Task: estimate the r²SCAN+rVV10 result for SrLaAl3O7 (Cmm2).
Answer: shear modulus 60 GPa and Young's modulus 154 GPa

Q: What does r²SCAN+U give for Cu2CoSiO5 (C2/m)?
A: The shear modulus is 44 GPa and the Young's modulus is 118 GPa.

Task: estimate the r²SCAN result for ScTiO (P3m1).
Answer: shear modulus 86 GPa and Young's modulus 214 GPa

Task: estimate the r²SCAN result for ZrNbN2 (P4/mmm).
Answer: shear modulus 150 GPa and Young's modulus 383 GPa